Computed values

MgZn4Te5 [P3m1] by DFT-r2SCAN -> ε_elec from r2SCAN 7.07
MgCd7Te8 [F-43m] by DFT-r2SCAN -> ε_elec from r2SCAN 7.08
Ag2MgGeTe4 [I-42m] by DFT-r2SCAN -> ε_elec from r2SCAN 10.30
Ag2CdZn3Ga2S8 [P1] by DFT-r2SCAN -> ε_elec from r2SCAN 5.75
CaZrSi2O7 [C2] by DFT-r2SCAN -> ε_elec from r2SCAN 3.17
ZnBeO2 [I-42d] by DFT-r2SCAN -> ε_elec from r2SCAN 3.57
beta-zinc molybdenum oxide by DFT-r2SCAN -> ε_elec from r2SCAN 5.49
Mg3HgTe4 [I-42m] by DFT-r2SCAN -> ε_elec from r2SCAN 6.15
CdGaAsS [R3m] by DFT-r2SCAN -> ε_elec from r2SCAN 8.33
SrZrTeO6 [P312] by DFT-r2SCAN -> ε_elec from r2SCAN 3.41
MgBe2As2 [P-3m1] by DFT-r2SCAN -> ε_elec from r2SCAN 9.40
Ba2S3 [P21/c] by DFT-r2SCAN -> ε_elec from r2SCAN 4.75